{"compound": "gaseous Hf(MeCp)2Me(OMe)", "system": "name: methoxo(methyl)bis(methylcyclopentadienyl)hafnium", "method": "ωB97M-V//ωB97X-D3(BJ)", "remark": "not checked against measurements; more diffuse functions might bind the anion more; the ion is at best metastable", "adiabatic electron affinity [eV]": -0.37, "anion vertical detachment energy [eV]": 0.06}
{"compound": "gaseous PtI2⁻", "system": "doublet, anion of: platinum diiodide", "method": "ωB97X-D3(BJ)", "zero-point energy [eV]": 0.027}
{"compound": "rutile TiO2 with 1 Mg for Ti and 2 Sb for Ti in 8 formula units", "system": "lowest arrangement found, stress-free, space group Imm2", "method": "r2SCAN+rVV10", "remark": "not checked against measurements", "mean bond length of Ti [Å]": 1.948, "shortest bond of Ti [Å]": 1.824, "effective coordination number of Ti": 5.7, "largest displacement of Ti from its ideal site [Å]": 0.18, "mean bond length of Sb [Å]": 1.980, "shortest bond of Sb [Å]": 1.950}
{"compound": "substitutional Al on an In site with added H near the amorphous HfO2/amorphous In2O3 interface", "system": "at a depth of 0.3 Å in amorphous In2O3 from interface 1", "method": "HSE06 hybrid DFT", "remark": "one site in one model; shallow levels aren't counted", "stable charge across the gap of amorphous In2O3 [e]": 1}
{"compound": "clean W(110) surface", "system": "adsorbed product of the step MoCl5 → MoCl4* + Cl*, surface coverage 0.88 nm⁻²", "method": "r2SCAN on r2SCAN+rVV10 geometries", "remark": "the product may have lower forms", "work function with the adsorbate [eV]": 4.42}
{"compound": "clean Mo(110) surface", "system": "O atom (in OH; bonded to H, and to 3 Mo of the surface; one of 2 alike) of reacted H2O2 (split into 2 × OH (on Mo)), surface coverage 0.89 nm⁻²", "method": "r2SCAN ΔSCF on r2SCAN+rVV10 geometries", "remark": "other products may be lower", "core-level O 1s binding energy (from the Fermi level, calibrated to one measured line) [eV]": 532.39}
{"compound": "Cl on S's site beside a vacancy of S in the same plane in free-standing monolayer 2H-MoS2", "method": "HSE06 hybrid DFT", "remark": "such sites, shapes and spins missed their lab check", "net spin moment (charge -1) [μB]": 2, "distance from the Cl atom to its nearest neighbour, Mo (charge -1) [Å]": 2.46, "Bader charge of the Cl atom (charge -1) [e]": -0.54}
{"compound": "reaction of H2O2 with GeCl2(OH)–OGeH3 (model compound for GeO2) in water that cleaves the Ge–O linkage but not the reagent's O–O bond", "system": "with 3 extra explicit water molecules and 1 M etchant, via an associative route", "method": "r2SCAN-D4/SMD//B3LYP-D4", "remark": "this method missed its lab check", "Gibbs energy barrier at 25 °C (largest rise from the reactants or any minimum reached first) [kJ/mol]": 48.7, "log10 of the Eyring rate per bond in s⁻¹ (25 °C, 1 mol/L of etchant)": 4.3}
{"compound": "FSG (SiOF) with 7 at.% F (modeled as Si36F8O68)", "system": "one Ar atom, deepest energy well in a single cell, centered 3.44 Å from the closest atom of the undisturbed matrix, with a closest contact of 3.45 Å between Ar and O", "method": "PBE0-D3(BJ) on r2SCAN+rVV10 geometries", "remark": "not checked against measurements; the glass is a bond-switching model", "solution energy (from the free gas, negative if bound) [eV]": -0.23}
{"compound": "gas-phase reaction SiH3(NSi2H6) + HF → SiH2F(NSi2H6) + H2", "system": "NSi2H6: disilylamido", "method": "PBE0-D3(BJ)", "magnitude of the transition state's imaginary frequency [cm-1]": 1074, "F-H distance in the transition state (breaking bond) [Å]": 1.216, "Si-H distance in the transition state (breaking bond) [Å]": 1.701, "H-H distance in the transition state (forming bond) [Å]": 0.962, "Si-F distance in the transition state (forming bond) [Å]": 1.989}
{"compound": "amorphous InGaZnO4", "system": "O atom (bonded to 1 In, 1 Ga and 1 Zn; to 1 In, 1 Ga and 2 Zn without the defect; 2.98 Å from the defect) at an O vacancy (charge +2; the missing O was bonded to 1 In, 1 Ga and 1 Zn; nearest metals In at 2.1 Å, Zn at 2.2 Å, Ga at 2.4 Å, Zn at 2.9 Å and Zn at 3.0 Å)", "method": "r2SCAN meta-GGA", "remark": "not checked against measurements; a learned potential made the glass; without the cell's charged background, about 0.2 eV higher per unit of positive charge; with the core hole its sign may differ", "initial-state O 1s binding-energy shift (relative to its element's mean in the defect-free film) [eV]": 0.12, "initial-state O 1s binding-energy shift (relative to the same atom without the defect) [eV]": -0.24}
{"compound": "MeNCH2 adsorbed on α-cristobalite SiO2(101) with 4.9 single silanols per nm²", "system": "molecular adsorbate, areal density 0.61 nm⁻²", "method": "HSE06-D3//r2SCAN+rVV10", "remark": "the same calculation in r2SCAN+rVV10 missed its lab check", "adsorption energy (negative if bound) [eV]": -0.81}
{"compound": "Si(001)–Si4O5N2 interface", "system": "N atom (bonded to 3 Si at 1.70 to 1.71 Å; 3.7 Å into the amorphous Si4O5N2 from the interface) in a stack", "method": "PBEsol ΔSCF on HSE06 geometries", "remark": "atoms' shifts narrowly missed their lab check; one small model of the interface", "core-level N 1s binding-energy shift (relative to the mean line inside the amorphous Si4O5N2) [eV]": 0.05, "initial-state part of the N 1s shift (relative to the mean line inside the amorphous Si4O5N2) [eV]": -0.15, "final-state (screening) part of the N 1s shift (relative to the mean line inside the amorphous Si4O5N2) [eV]": 0.20}
{"compound": "bare C54-phase TiSi2(001)", "system": "reaction MoO2Cl2 → MoOCl2* + O* at a full inhibitor layer of 3-hexyne (bound by hexyne → C6H9* + H*; 2.6 per nm²), cell footprint 1.57 nm², gas pressure set to 10 Pa", "method": "transition-state theory on rev-vdW-DF2//r2SCAN+rVV10", "remark": "not checked against measurements; from a constrained structure, not a true saddle; its electronic state is in doubt; the product can fall back, so it assumes a further step that takes 1 s; the slab has a lower form; with estimated vibrations", "log10 of the net rate per site in s⁻¹, ignoring competing reactions (250 °C)": -7.9, "log10 of the net rate per site in s⁻¹, ignoring competing reactions (400 °C)": -5.9, "log10 of the net rate per site in s⁻¹, ignoring competing reactions (550 °C)": -4.6}
{"compound": "the aqueous cleavage of the Si-O bond of Si(OH)F2-OSiH3 (a cluster model of SiO2) by HF", "system": "3 further explicit waters, etchant at 1 mol/L, an alternative to the lowest path found, associative path", "method": "ωB97M-V/SMD//B3LYP-D4", "remark": "this method missed its lab check", "Gibbs energy barrier at 25 °C (largest rise from the reactants or any minimum reached first) [kJ/mol]": 35.2}
{"compound": "gaseous Mg(C5Me5)2", "system": "from the crystal with space group P21/c, 6 formula units per primitive cell", "method": "rev-vdW-DF2", "dipole moment [D]": 0.00, "mean Mg-C bond length [Å]": 2.306}
{"compound": "La3Ga4Cl", "space_group": "I4/mcm", "system": "r2SCAN-optimized geometry", "method": "LAK + Boltzmann transport with a constant mean free path", "remark": "not checked against measurements", "transverse orbital magnetoresistance Δρ/ρ (averaged over three axes, with field times mean free path at 100 T nm) [%]": 3.3, "transverse orbital magnetoresistance Δρ/ρ (averaged over three axes, with field times mean free path at 1000 T nm) [%]": 91, "longitudinal orbital magnetoresistance Δρ/ρ (averaged over three axes, with field times mean free path at 100 T nm) [%]": 0.66, "longitudinal orbital magnetoresistance Δρ/ρ (averaged over three axes, with field times mean free path at 1000 T nm) [%]": 10}
{"compound": "wurtzite-structure AlN containing 4.17 at.% indium and 4.17 at.% gadolinium relative to total cations", "system": "stress-free, Al44In2Gd2N48 SQS supercell, one configuration, monodomain", "method": "DFT (PBEsol)", "remark": "not checked against measurements", "piezoelectric constant e33 [C/m²]": 1.59, "piezoelectric constant e31 [C/m²]": -0.64, "piezoelectric constant e15 [C/m²]": -0.37, "piezoelectric constant e31,f of a clamped film [C/m²]": -1.17}
{"compound": "As substituting for Si at the Σ5 (310)[001] symmetric tilt grain boundary in fluorite CoSi2", "system": "one solute atom per 0.89 nm²", "method": "r2SCAN meta-GGA", "remark": "not checked against measurements; the host has moments that may be an artifact; the fracture surfaces are metastable", "Rice-Wang change in the work of separation per solute atom (negative if embrittling) (solute at its most stable site on either fracture surface) [eV]": -1.20, "change in the work of separation per area (solute at its most stable site on either fracture surface) [J/m²]": -0.22, "free-surface segregation energy from a substitutional site in bulk CoSi2 (negative if bound) (solute at its most stable site on either fracture surface) [eV]": -1.93}
{"compound": "amorphous 2:2:1 indium-gallium-zinc oxide", "system": "O atom (bonded to 2 In, 1 Ga and 1 Zn; 3.52 Å from the defect) at interstitial H (charge -1; as a hydroxyl; nearest metals In at 2.6 Å, In at 2.6 Å, In at 2.7 Å, Ga at 2.8 Å and In at 2.8 Å)", "method": "LAK on r2SCAN geometries", "remark": "such values missed their lab check; a learned potential made the glass; it may ionize in a larger cell; metals trap two of the electrons, and in HSE06 such forms are almost never as stable as charge +1", "quadrupole coupling C_Q of ¹⁷O [MHz]": 3.40}
{"compound": "cubic Y2O3", "space_group": "Ia-3", "system": "point defect H_{i}, charge 0, spin 1/2, about C3 symmetry, nucleus: O with 4 Y at 2.26 to 2.32 Å and 1 H at 2.51 Å, 2.51 Å from the atom with the most spin, mean of 3 alike", "method": "r2SCAN on HSE06 geometries", "remark": "this charge is never the stable one; in a test radical the isotropic part was over 25% off the all-electron value", "isotropic ¹⁷O hyperfine coupling a [MHz]": -15.3, "axial ¹⁷O hyperfine coupling b (A∥ = a + 2b) [MHz]": -9.14}
{"compound": "(100) silicon with a 2×1 dimer reconstruction and every dimer atom singly H-terminated", "system": "etch step (*O)(*Si)(*SiH)SiF + HF(g) → (*Si)(*SiH)SiF2···*OH (HF adding across the Si-O back bond; O inserted in one of its back bonds), A_cell = 1.18 nm²", "method": "transition-state theory on HSE06-D3(BJ)//r2SCAN+rVV10 with a ωB97M-V cluster correction", "remark": "r2SCAN+rVV10 missed its lab check on barriers", "log10 of the rate of crossing the barrier in s⁻¹ (from the gas at 1 Torr, per free site, 25 °C)": -11.4, "log10 of the rate of crossing the barrier in s⁻¹ (from the gas at 1 Torr, per free site, 250 °C)": -5.4, "log10 of the rate of crossing the barrier in s⁻¹ (from the gas at 1 Torr, per free site, 600 °C)": -2.1, "log10 of the rate constant of crossing the barrier in s⁻¹ (from the adsorbed state, 25 °C)": -7.3, "log10 of the rate constant of crossing the barrier in s⁻¹ (from the adsorbed state, 250 °C)": 1.0, "log10 of the rate constant of crossing the barrier in s⁻¹ (from the adsorbed state, 600 °C)": 5.3}
{"compound": "gaseous dimethoxydimethylsilane (SiMe2(OMe)2)", "system": "O atom (bonded to C and Si; one of 2 alike), free molecule", "method": "PBEsol ΔSCF on r2SCAN+rVV10 geometries", "core-level O 1s binding energy (from the vacuum level, calibrated to one measured line) [eV]": 537.80, "core-level O 1s binding-energy shift (relative to O bonded to 2 H in gaseous H2O) [eV]": -2.10}
{"compound": "amorphous 2:3:1 indium-gallium-zinc oxide", "system": "O atom (bonded to 3 Ga; 2.74 Å from the defect) at an O vacancy holding one H (charge -1; as H on metal; the missing O was bonded to 1 In and 2 Ga; nearest metals Ga at 1.6 Å, Ga at 2.2 Å, In at 2.5 Å, Ga at 2.7 Å and Ga at 3.5 Å)", "method": "r2SCAN meta-GGA", "remark": "not checked against measurements; a learned potential made the glass; it may ionize in a larger cell; metals trap two of the electrons, and in HSE06 such forms are almost never as stable as charge +1; without the cell's charged background, about 0.2 eV higher per unit of positive charge; with the core hole its sign may differ", "initial-state O 1s binding-energy shift (relative to its element's mean in the defect-free film) [eV]": 0.30, "initial-state O 1s binding-energy shift (relative to the same atom without the defect) [eV]": 0.00}
{"compound": "the Σ89 (994)[1-10] symmetric tilt grain boundary in bcc Ta", "method": "r2SCAN meta-GGA", "remark": "not checked against measurements", "work of cleaving the perfect crystal on the boundary's planes [J/m²]": 5.71}
{"compound": "clean Si0.5Ge0.5(001)-2×1, strained to the lattice of Si (−2.0%)", "system": "reaction SiH2Cl2(g) → SiHCl2* + H* (dissociative adsorption) at the two atoms of one dimer (bare Si and bare Si), 2.36 nm² cell", "method": "transition-state theory on rev-vdW-DF2//r2SCAN+rVV10", "remark": "r2SCAN+rVV10 missed its lab check on barriers; one random arrangement of the alloy", "log10 of the rate of crossing the barrier in s⁻¹ (from the gas at 1 Torr, per free site, 400 °C)": 1.4, "log10 of the rate of crossing the barrier in s⁻¹ (from the gas at 1 Torr, per free site, 600 °C)": 1.4, "log10 of the rate of crossing the barrier in s⁻¹ (from the gas at 1 Torr, per free site, 800 °C)": 1.5, "log10 of the rate of crossing the barrier in s⁻¹ (from the gas at 1 Torr, per free site, 1000 °C)": 1.5, "log10 of the rate constant of crossing the barrier in s⁻¹ (from the adsorbed state, 400 °C)": 9.3, "log10 of the rate constant of crossing the barrier in s⁻¹ (from the adsorbed state, 600 °C)": 9.9}
{"compound": "monoclinic HfO2", "space_group": "P21/c", "system": "interstitial Hf, net spin 0 μB at charge +2 and 1 μB at charge +1", "method": "r2SCAN meta-GGA", "remark": "a lower electronic state was found; such values missed their lab check", "relaxation energy (charge +2, from the geometry of charge +1) [eV]": 0.78, "Huang Rhys factor (charge +2, from the geometry of charge +1)": 23, "effective phonon energy (charge +2, along the +2/+1 configuration coordinate) [meV]": 25, "relaxation energy (charge +1, from the geometry of charge +2) [eV]": 0.75, "Huang Rhys factor (charge +1, from the geometry of charge +2)": 22, "effective phonon energy (charge +1, along the +2/+1 configuration coordinate) [meV]": 25}
{"compound": "the gas-phase dissociative electron attachment e⁻ + MgCl(NH2) → MgCl⁻ + NH2", "method": "CCSD(T)//ωB97X-D3(BJ)", "remark": "not checked against measurements", "thermochemical threshold energy at 0 K [eV]": 2.00}
{"compound": "NH2 adsorbed on Ru(0001) precovered with 2.0 CH2CHCHCH2 per nm²", "system": "1.02 nm² cell", "method": "rev-vdW-DF2", "shortest bond from adsorbate N to surface Ru [Å]": 2.12, "longest N-H bond length within the adsorbate [Å]": 1.03}
{"compound": "Y2Rh3Sn5", "space_group": "Cmc21", "system": "DFT-r2SCAN optimised structure, a0 < c0 < b0", "method": "PBEsol + Boltzmann transport with a constant mean free path", "remark": "the same calculation in r2SCAN missed its lab check; so anisotropic that a polycrystal's value can lie far from the mean", "apparent carrier density from the size of the mean Hall coefficient at 295 K [×10²² cm⁻³]": 1.15, "Hall mobility at 295 K per nm of mean free path [cm²/(V s)]": 2.37}
{"compound": "amorphous 2:1:1 indium-gallium-zinc oxide", "system": "O atom (bonded to 1 In and 2 Ga; 3.35 Å from the defect) at an O vacancy (charge 0; the missing O was bonded to 2 Ga and 1 Zn; nearest metals Zn at 1.5 Å, Ga at 1.6 Å, Ga at 2.3 Å, Ga at 2.5 Å and Ga at 3.4 Å)", "method": "r2SCAN meta-GGA", "remark": "such values missed their lab check; a learned potential made the glass", "quadrupole coupling C_Q of ¹⁷O [MHz]": 3.87, "field-gradient asymmetry η": 0.64}
{"compound": "YIrGe2", "space_group": "Immm", "system": "r²SCAN geometry, a < b < c setting", "method": "LAK", "ballistic conductance per area (across the (111) plane) [×10¹⁵ S/m²]": 0.394}